Formula	Symmetry	Method	Calculated smallest direct gap [eV]
rhombohedral SnAl2BaO6	R32	HSE06@PBE	1.718